First-principles data

## hydroxylated β-Ga₂O₃(010) surface with 5.8 terminal and 5.8 bridging OH groups per nm², Ti atom (in Cl3Ti; bonded to 3 Cl, and to 3 O of the surface) of the adsorbed product of the step O-H* + TiCl4 → O-TiCl3* + HCl, at a coverage of 0.73/nm²
r2SCAN on r2SCAN+rVV10 geometries results
remark: the product may have lower forms; less sure, as electrons probably drifted into a level that the hole pulls down
Bader atomic charge q(Ti) in the core-hole final state, hole charge counted: 1.93 e
increase in the adsorbate's Bader electron population with the core hole (an overestimate of the charge transfer): 0.63

## vapor-phase ligand metathesis of SiHCl₃ with SnCl₄ giving SiCl₄ and SnHCl₃
ωB97X-D3(BJ) results
entropy change from separated reactants to the transition state on the singlet potential energy surface at 298 K and 1 bar: -168.4 J/(mol K)
zero-point energy correction to the activation enthalpy from separated reactants (singlet pathway): 2.0 kJ mol⁻¹

## InAlP₂ (space group P4̄m2), Ag_Al
r2SCAN with HSE06 band edges results
remark: not converged with the cell's size; may be too deep; less sure for a partly filled d or f shell; a charge may not be stable
transition level ε(0/+) measured from the VBM: 0.08 eV
transition level ε(0/+) measured down from the CBM: 2.19 eV

## hydroxylated rutile SnO₂(110) with 4.7 terminal OH and 4.7 μ-OH per nm², reaction O-H* + Si2Cl6 → O-Si(SiCl3)Cl2* + HCl (first ligand exchange; SiCl3 = trichlorosilyl), surface cell area 1.29 nm²
ωB97M-V//r2SCAN+rVV10 results
remark: r2SCAN+rVV10 missed its lab check on barriers; a barrierless path may exist; sensitive to the slab's thickness
activation barrier relative to the adsorbed state: 0.32 eV
transition-state energy relative to the separated reactants: -0.25 eV
ΔE‡_rev (adsorbed products): 0.62 eV
overall activation energy, largest rise from any state to a later one, with desorption included: 0.32 eV

## the aqueous equilibrium [Cd(SO4)(H2O)5] ⇌ [Cd(SO4)(OH)(H2O)3]⁻ + H2O + H⁺, ligand, in any protonation state: sulfate
ωB97M-V/SMD//B3LYP-D4 with no outer waters and a literature proton hydration energy results
remark: this method missed its lab check; the method's mean absolute error on like measurements is 4.1 log units
acid dissociation exponent at 25 °C: 10.4
standard Gibbs free energy of reaction at 25 °C: 59.4 kJ mol⁻¹

## gaseous ZnMe2(SMe2), name: (dimethyl sulfide)dimethylzinc
binary-encounter-Bethe (BEB) theory on G0W0 levels//ωB97X-D3(BJ) results
remark: not checked against measurements
electron ionization (EI) cross-section peak energy: 76 eV

## WSe2, recoiling Se atom, 2H polytype, bonded to 3 W, 150-atom cell at 0 K, at r2SCAN+rVV10's lattice, kicked about 3° off [000-1], 128° from pointing at a bonded neighbour, on a line that passes 0.2 Å from the W atom 4.9 Å ahead, one trajectory after a recoil of 46.9 eV
r2SCAN molecular dynamics results
E_kin of the PKA at 61.81 fs: 3.72 eV
E_kin of the PKA at 91.16 fs: 2.93 eV
E_kin of the PKA at 137.36 fs: 1.79 eV
E_kin of the PKA at 205.96 fs: 3.23 eV
E_kin of the PKA at 310.37 fs: 0.98 eV
E_kin of the PKA at 465.27 fs: 0.40 eV

## surface step SiH₄* + F* → SiH₃* + HF* on Si-terminated tetragonal MoSi₂(112) with 16.9 F per nm² already adsorbed, 1.24 nm² surface supercell
r2SCAN+rVV10//rev-vdW-DF2 results
remark: the same calculation in rev-vdW-DF2 missed its lab check on clean surfaces' barriers; the surface itself rearranges; the layer rearranges into a higher form than its reference, and a lower one may exist; the layer has a lower arrangement that the search missed; the layer rearranges into a lower form than its reference; may include a further rebuilding of the surface; the barrier may be too low, as DFT didn't follow the whole path
Ea,rev (from separately adsorbed products): 1.80 eV

## MgO (space group Fm-3m), Fe on Mg's site, charge 0, spin 2, about C2h symmetry, nucleus: O with 5 Mg at 2.10 to 2.12 Å and 1 Fe at 2.12 Å, 2.12 Å from the atom with the most spin, mean of 2 alike
r2SCAN on HSE06 geometries results
remark: in a test radical the isotropic part was over 25% off the all-electron value
Fermi contact hyperfine coupling a_iso of ¹⁷O: -11.9 MHz
anisotropic ¹⁷O hyperfine coupling constant b (A∥ = a + 2b): -1.88 MHz

## β-Si₃N₄(0001) with respective NH₂ and NH surface densities of 6.0 and 6.0 nm⁻², reaction N-H* + AlHMe2 → N-AlMe2* + H2 (first ligand exchange), 1.50 nm² surface cell
r2SCAN+rVV10 results
length of the newly formed Al–N bond in the product: 1.78 angstrom

## reaction HI* → H* + I* on Mo(110) precovered with 1.1 PhMe per nm², 1.75 nm² surface supercell
r2SCAN+rVV10//rev-vdW-DF2 results
remark: the same calculation in rev-vdW-DF2 missed its lab check on clean surfaces' barriers; the clean surface was searched harder than the layer; the clean surface's cell may differ in width; the clean surface's value is doubtful
change in apparent activation energy relative to the clean surface, both measured from the gas phase: 0.09 eV

## the reaction Si3H8* → SiH3SiHSiH3* + H* on Si-terminated PtSi(011) (axes b < a < c) precovered with 15.8 Si per nm², 1.58 nm² cell
rev-vdW-DF2 results
remark: the surface itself rearranges; the search may have missed a lower arrangement of the layer
Si-H separation at the saddle point for the dissociating bond: 1.74 angstrom
ν_imag of the transition state (magnitude, slab frozen): 146 cm-1
net atomic Bader charges summed over the adsorbate in the transition state: -0.29 e
ZPE(TS) − ZPE(reactant state): -0.07 eV

## 2H-MoSe₂, Au_Mo
hybrid DFT (HSE06) results
zero-phonon line for electron capture in charge state 0: 0.78 eV
Franck–Condon relaxation energy on electron trapping by the 0 charge state: 0.16 eV
average phonon energy ⟨ħω⟩ for electron trapping at a defect of charge 0: 19 meV
lower bound on the HR factor for electron capture at charge 0: 8.4
classical NMP barrier (e⁻ capture, initial charge state 0): 0.62 eV
luminescence band maximum for radiative capture of an electron by the defect with charge 0: 0.63 eV

## H-saturated Si(100)-2×1 (two H per dimer, one on each Si), reaction Si-H* + Ga(NMe2)3 → Si-Ga(NMe2)2* + HNMe2 (ligand exchange on a hydrogen-ended surface), 1.18 nm² surface cell
transition-state theory on r2SCAN+rVV10 results
remark: not checked against measurements
log10 of the first-order rate constant in s⁻¹ for barrier crossing from the adsorbed state at 100 °C: 4.3
log10 of the first-order rate constant in s⁻¹ for barrier crossing from the adsorbed state at 200 °C: 6.1
log10 of the first-order rate constant in s⁻¹ for barrier crossing from the adsorbed state at 300 °C: 7.4
log10 of the first-order rate constant in s⁻¹ for barrier crossing from the adsorbed state at 400 °C: 8.2

## AlP (F-43m) with C on 1.56% of the P sites (3.8×10²⁰ cm⁻³), periodic array of neutral dopants, at the undoped r2SCAN lattice, no spin-orbit coupling
TASK on r2SCAN geometries results
remark: not checked against measurements
zone-folding-corrected Fermi velocity ratio vF(doped)/vF(undoped band): 0.98
unfolded spectral weight at the Fermi level: 98 %
C character of the band at the Fermi surface: 1.6 %
projected weight of the undoped band on the atom to be replaced, at the Fermi surface: 1.3 %

## gas-phase ion-pair formation e⁻ + SbCl3(PMe3) → SbCl2(PMe3)⁺ + Cl⁻ + e⁻
r2SCAN-D4//ωB97X-D3(BJ) results
remark: not checked against measurements
thermodynamic threshold (T = 0 K): 5.68 eV

## H diffusion along the coincidence interface of Ru(0001) with Al-terminated α-Al2O3(0001), 3:1 surface unit cells, twist angle 30°, in-plane strain in Al₂O₃ of -1.6% and -1.6%
RPBE results
remark: the same calculation in r2SCAN missed its lab check; an idealized interface; some host atoms leave their sites in the lowest form; the cell's two interfaces act on each other across the thin layer
energy difference between interstitial H and the most stable state of H there: 0.00 eV

## Al₂SbAs (space group P4̄m2), O_Sb, chemically ordered alloy, elemental reservoirs (Δμi = 0 for all species)
rev-vdW-DF2 with HSE06 band edges results
remark: not checked against measurements
midgap formation energy: -2.82 eV
defect charge state q (EF at midgap): -1 e

## F-43m AlP host with zinc incorporated at 3.12% of the aluminum lattice positions (7.6×10²⁰ cm⁻³), without spin-orbit coupling, periodic arrangement of neutral dopant atoms, undoped bulk r2SCAN cell dimensions
HSE06 on r2SCAN geometries results
remark: not checked against measurements
rms hole–defect scattering matrix element of the dopant multiplied by supercell volume Ω, for q = 0.57 Å⁻¹ at 0.15 eV from the valence band maximum: 66 eV Å³

## baddeleyite-type HfO₂, La_Hf–C_O pair, charge 0, spin 1/2, on the O site with 4 Hf at a mean 2.20 Å, about C1 symmetry, nucleus: O with 4 Hf at 2.20 to 2.22 Å, 2.7 Å from the atom with the most spin
DD-PBE0 on HSE06 geometries results
Fermi contact hyperfine coupling a_iso of ¹⁷O: -5.47 MHz
anisotropic ¹⁷O hyperfine coupling constant b (A∥ = a + 2b): -2.34 MHz
CQ(¹⁷O): 0.69 MHz
Voronoi spin population of the atom: 0.013 electrons

## Pbcn-Hf₀.₅Zr₀.₅O₂ containing 6.25 at.% Al (cation basis) and 3.12 at.% Cl (anion basis), no applied stress, one SQS realization with cell contents Hf₁₅Zr₁₅Al₂O₆₂Cl₂
DFT-PBEsol results
remark: not checked against measurements
shortest pseudocubic lattice parameter: 4.983 angstrom
intermediate edge length of the pseudocubic cell: 5.163 angstrom
maximum pseudocubic lattice parameter: 5.620 angstrom

## adsorbed SiHCl₃ → adsorbed SiHCl₂ + adsorbed Cl on Ni/Si-terminated NiSi(111) bearing 0.6 iPr-dad ligands per nm², 1.54 nm² cell, iPr-dad: 1,4-diisopropyl-1,4-diazabutadiene
RPBE//rev-vdW-DF2 results
remark: the path may rise further; only an estimate, as no saddle converged
Ea,rev (from separately adsorbed products): 1.80 eV

## amorphous GeS₂ network, reaction S-S + NH3 → S-NH2 + H-S of one molecule with one S-S bond, at a representative 2.06 Å bond whose attacked S binds 1 S and 1 Ge and whose leaving S binds 1 S and 1 Ge at 94° to the bond
PBE0-D3(BJ) on r2SCAN+rVV10 geometries results
remark: barely checked against measurements; a learned potential made the glass; probably about 0.2 eV too low, to judge by coupled cluster on molecules; the highest of 2 saddles; includes a lasting rearrangement of the glass
ETS (vs. free gas + empty glass): 1.83 eV

## HF₂⁻ attack on the Ge-Ge bond of Ge(OH)-Ge in water, at a corner site of a ten-atom Ge cluster capped with H that models a Ge(111) surface, microsolvated by 3 extra waters, 1 mol/L etchant, associative route, not the most favorable path found
r2SCAN-D4/SMD//B3LYP-D4 results
remark: this method missed its lab check; rough, as a constrained structure stands in for a saddle; ωB97M-V's barriers for Ge and SiGe are far above those from measured etch rates
free energy of activation ΔG_act (25 °C, max. rise from reactants or any prior minimum): 121.7 kJ mol⁻¹